* VWMo2Si8 [Cmm2], (010) surface, 7.8 Å film: r2SCAN+rVV10+SOC computed band gap 0.00 eV